crystal & system & functional & remark & vacuum-level shift on going from the negatively to the positively polarised face [eV] \\
\hline
Pca2_1 Hf$_{0.5}$Zr$_{0.5}$O$_2$ (101) slab in vacuum (4 cation layers) & polar axis c, Hf and Zr in alternate planes, 1×2 cell, with 1 × (O²⁻ added on the positive face and O²⁻ taken off on the negative face) per 74 Å² cell & HSE06 on r²SCAN+rVV10 geometries & not checked against measurements; it may have no barrier to the lower form; only metastable & 0.02 \\